Calculated properties

Within DFT (PBEsol), ordered Ga₀.₂₅Sc₀.₅Al₀.₂₅N (space group Cm) is found to have a bulk elastic modulus of 216 GPa. Within vdW-DF2, Ba2SrRuO6 (space group I4/m) (-1% biaxial strain in the (001) plane) (remark: not the ground state) is found to have a N(E) within ~0.2 eV of EF of 0.493 states/eV per atom, a spin polarization near EF of 94.91 % and a maximum local spin moment of 1.200 μB.